Computed values

a-SiO2 (4.1 OH/nm²), F atom (bonded to B; one of 2 alike) of intact adsorbed BF3, surface concentration Γ = 0.69 nm⁻² by r²SCAN+rVV10 (remark: one small patch, and a learned potential made the glass; the surface is metastable, as it has a lower form; at best metastable, as a reacted form is lower) => d(F–B) 1.35 Å, z coordinate relative to the highest non-hydrogen atom of the slab without adsorbate 1.6 Å